DFT results

HfMn2Pt3Sb3 (space group Imm2, No. 44) by r2SCAN -> net magnetization 1.00 μB per atom
As2Cd2Sr (space group Pnma, No. 62) by r2SCAN+rVV10 -> net magnetization 0.00 μB per atom
Ca2HfSiO6 (space group P21/c) by r2SCAN -> net magnetization 0.00 μB per atom
W2SeS3 (space group P-6m2) by r2SCAN+rVV10 -> net magnetization 0.00 μB per atom
C31Si33 (space group Pm, No. 6) by r2SCAN -> net magnetization 0.00 μB per atom
yttrium tungstate (Y2W3O12) (space group R-3c, No. 167) by r2SCAN -> net magnetization 0.00 μB per atom
MgO4Sb2 (space group P42/mbc, No. 135) by HSE06 -> net magnetization 0.00 μB per atom
B2Fe5Zn (space group I4/mcm, No. 140) by r2SCAN -> net magnetization 1.46 μB per atom
Hf2TaNbC4 (space group R-3m) by r2SCAN -> net magnetization 0.00 μB per atom
CNb2SSe (space group P321, No. 150) by r2SCAN+rVV10 -> net magnetization 0.00 μB per atom
strontium oxide (SrO) (space group P63/mmc, No. 194) by HSE06 -> net magnetization 0.00 μB per atom
N27RuV26 (space group P-6m2, No. 187) by r2SCAN -> net magnetization 0.00 μB per atom